Calculated properties

Task: estimate the GGA-PBEsol result for HfSi2 (space group Cmcm, orthorhombic) (C49 structure, axes c < a < b, in tension along [100], other stresses relaxed).
Answer: true tensile stress σ at ε = 1% 1.94 GPa, true tensile stress σ at ε = 2.5% 4.72 GPa, true tensile stress σ at ε = 5% 9.04 GPa, true tensile stress σ at ε = 7.5% 12.8 GPa and true tensile stress σ at ε = 10% 15.8 GPa